Calculated properties

Within GGA-PBEsol, Pd substituting for Au in Be12Au (space group I4/mmm) (1 in 4) is found to have a N(E) within ~0.4 eV of E_F of 0.216 states/eV per atom.
A neutral Si-on-Mg antisite (Si_Mg) in MgNiSi (space group I4/mmm) (cell size N_atoms = 30) was studied in BEEF-vdW, where its N(E) within ~0.4 eV of E_F equals 0.455 states/eV per atom.
A sheet of NbWS2Te2 was studied in BEEF-vdW (remark: doubtful: the cells may differ in a second way, such as a distortion that only some of them made, so their differences needn't come from the stated change), where its N(E) within ~0.4 eV of E_F equals 0.549 states/eV per atom.
Within optB86b-vdW, Pt₂Al (space group Pnma) is found to have a N(E) within ~0.4 eV of E_F of 0.363 states/eV per atom.
Within LDA, YAlC (space group Cmcm) is found to have a N(E) within ~0.4 eV of E_F of 0.153 states/eV per atom.
Within LDA, ZrCoZn₄ (space group Pmma) is found to have a N(E) within ~0.4 eV of E_F of 0.519 states/eV per atom.
Within GGA-PBEsol, Sc₂Rh₆B (space group Fm3̄m) is found to have a N(E) within ~0.4 eV of E_F of 0.715 states/eV per atom.
Within r²SCAN, a neutral vanadium-on-Mn antisite (8-fold site) in Ti₃VMn₄ (space group P4/mmm) (cell size N_atoms = 32) (remark: doubtful) is found to have a N(E) within ~0.4 eV of E_F of 0.745 states/eV per atom, a spin polarisation of the electronic states near the Fermi level of -60.05 %, a total magnetization of the cell of 10.89 μB and a maximum local spin moment of 1.879 μB.
A B substitutional on C (B_C) (next to 5 Al) in Al₄Zr₂C₅ (space group R3̄m) (1 in every 15 substituted) was studied in r²SCAN, where its N(E) within ~0.4 eV of E_F equals 0.203 states/eV per atom.
Within HSE12s, an As substitutional on Ge (As_Ge) (site 1 of 5) in Sn₄Si₄C₃Ge₅ (space group P1) (1 in every 10 substituted) is found to have a N(E) within ~0.4 eV of E_F of 0.108 states/eV per atom.
An As substitutional on Si (As_Si) in Ti₂VSi₂ (space group P4/mbm) (1 in every 12 substituted) was studied in BLYP, where its N(E) within ~0.4 eV of E_F equals 0.634 states/eV per atom.
A Mn substitutional on Sc (Mn_Sc) (site 1 of 3) in MgSc₅ (space group P6̄m2) (1 in every 20 substituted) was studied in BEEF-vdW, where its N(E) within ~0.4 eV of E_F equals 1.530 states/eV per atom, its spin polarisation of the electronic states near the Fermi level equals -0.02 %, its total magnetization of the cell equals 1.963 μB and its maximum local spin moment equals 3.701 μB.
MgPd₅Te (space group P4/mmm) was studied in GGA-PBEsol, where its N(E) within ~0.4 eV of E_F equals 0.286 states/eV per atom.
L12 VNi₃ (space group Pm3̄m) was studied in BEEF-vdW, where its N(E) within ~0.4 eV of E_F equals 1.154 states/eV per atom, its spin polarisation of the electronic states near the Fermi level equals 59.87 % and its maximum local spin moment equals 0.944 μB.
Cr₂₃C₆ (space group Fm3̄m) was studied in GGA-PBEsol, where its N(E) within ~0.4 eV of E_F equals 0.836 states/eV per atom.
Within HSE, Mg2CuNiGe2 (space group Ibam) is found to have a N(E) within ~0.4 eV of E_F of 0.343 states/eV per atom.
Within r²SCAN, a neutral Zn-on-Ru antisite in TiRuRhZn (space group P4mm) (32-atom cell) is found to have a N(E) within ~0.4 eV of E_F of 0.403 states/eV per atom.
Within r²SCAN-L, a neutral Pd vacancy (V_Pd) (site 3 of 4) in Mg₂TaPd₉ (space group P4/mmm) (cell size N_atoms = 24) is found to have a N(E) within ~0.4 eV of E_F of 0.638 states/eV per atom.
La substituting for Ba in Ba2MgGa7 (space group P-4m2) (25% La) was studied in HSE (remark: doubtful), where its N(E) within ~0.4 eV of E_F equals 0.256 states/eV per atom.
Within GGA-PBEsol, As substituting for Si (9-fold site) in Y3Pt2Si3 (space group Cmcm) (1 in 18) is found to have a N(E) within ~0.4 eV of E_F of 0.448 states/eV per atom.
A Ni substitutional on Pt (Ni_Pt) (site 1 of 4) in La₃YPt₈ (space group Cm) (1 in every 24 substituted) was studied in GGA-PBEsol, where its N(E) within ~0.4 eV of E_F equals 0.509 states/eV per atom.
Within LAK, a Pb substitutional on Ti (Pb_Ti) (site 1 of 4) in HfZr₂Ti₄N₇ (space group R3m) (with 25% lead) is found to have a N(E) within ~0.4 eV of E_F of 0.264 states/eV per atom.
A neutral Rh vacancy (V_Rh) (site 3 of 3) in Rh₅Ni₂ (space group I4/mmm) (cell size N_atoms = 35) was studied in GGA-PBEsol, where its N(E) within ~0.4 eV of E_F equals 1.552 states/eV per atom, its spin polarisation of the electronic states near the Fermi level equals -11.60 % and its maximum local spin moment equals 0.519 μB.
Within HSE, BaSrMgTaO₆ (space group F4̄3m) is found to have a N(E) within ~0.4 eV of E_F of 0.502 states/eV per atom.
CoMoP₂ (space group P6₃/mmc) was studied in LDA, where its N(E) within ~0.4 eV of E_F equals 0.411 states/eV per atom.
Within rVV10, a Se substitutional on Br (Se_Br) in ordered Hf₀.₅Ti₀.₅Br₃ (space group P3̄1m) (with 16.7% selenium) is found to have a N(E) within ~0.4 eV of E_F of 0.253 states/eV per atom, a total magnetization of the cell of 0.000 μB and a maximum local spin moment of 0.000 μB.
A Bi substitutional on Sb (Bi_Sb) in BaLaPd₂Sb₂ (space group P3̄m1) (1 in every 8 substituted) was studied in HSE12s (remark: doubtful), where its N(E) within ~0.4 eV of E_F equals 0.297 states/eV per atom.
Within GGA-PBEsol, Ca₂AuCuP₂ (space group P6̄m2) is found to have a N(E) within ~0.4 eV of E_F of 0.267 states/eV per atom.
Within r²SCAN, a Bi substitutional on Sb (Bi_Sb) in MgCuSb (space group Pnma) (1 in every 16 substituted) is found to have a N(E) within ~0.4 eV of E_F of 0.115 states/eV per atom.
Within HSE06+D3(BJ), Nb substituting for Mo (site 1 of 2) in TaWMo2Se8 (space group Cm) (1 in 4) (remark: doubtful: the cells may differ in a second way, such as a distortion that only some of them made, so their differences needn't come from the stated change) is found to have a N(E) within ~0.4 eV of E_F of 0.275 states/eV per atom.
A neutral interstitial C atom (Cᵢ) in MgY₈S₄ (space group C2/m) (cell size N_atoms = 26) was studied in GGA-PBEsol (remark: doubtful: it relaxed to a cell whose proportions differ from the given one's by over 8%), where its N(E) within ~0.4 eV of E_F equals 0.698 states/eV per atom.
Within r²SCAN+D3(BJ), a Pt substitutional on Ta (Pt_Ta) (13-fold site) in Ta₂Se (space group P4/nmm) (1 in every 16 substituted) is found to have a N(E) within ~0.4 eV of E_F of 0.470 states/eV per atom.